Simulation summary

compound, symmetry, method, remark, enthalpy of mixing ΔH_mix from the R-3c end members LaGaO3 and LaInO3 [meV atom⁻¹]
La2InGaO6, R-3, RPA@r2SCAN, doubtful: the cell and its end members may not have kept one structure, 10.02